{"compound": "non-crystalline InGaZnO4 formed by cooling at 3 kelvin per picosecond", "system": "Zn atom (bonded to 4 O; 3.22 Å from the defect) at an O vacancy holding one H (charge -1; as H on metal; the missing O was bonded to 2 In and 1 Ga; nearest metals Ga at 1.5 Å, In at 1.8 Å, In at 2.3 Å, Zn at 3.1 Å and Zn at 3.2 Å)", "method": "DFT (r2SCAN)", "remark": "not checked against measurements; a learned potential made the glass; it may ionize in a larger cell; metals trap two of the electrons, and in HSE06 such forms are almost never as stable as charge +1; without the cell's charged background, about 0.2 eV higher per unit of positive charge; with the core hole its sign may differ", "ΔE_B(Zn 1s, initial state) with respect to the pristine-film Zn average [eV]": 0.09, "Zn 1s binding energy shift in the initial-state approximation, relative to the same atom without the defect [eV]": -0.19}